Computed values

Calculations on Pd8SbAs2 [C2/m] with r2SCAN yield a Pd–As nearest-neighbor distance of 2.43 Å and a Pd–Sb nearest-neighbor distance of 2.68 Å.

With r2SCAN+rVV10, we obtain for C12H17N3O2 [P-1] a H–N nearest-neighbor distance of 1.02 Å, a H–O nearest-neighbor distance of 1.04 Å, a C–H nearest-neighbor distance of 1.08 Å, a C–O nearest-neighbor distance of 1.24 Å and a C–N nearest-neighbor distance of 1.33 Å.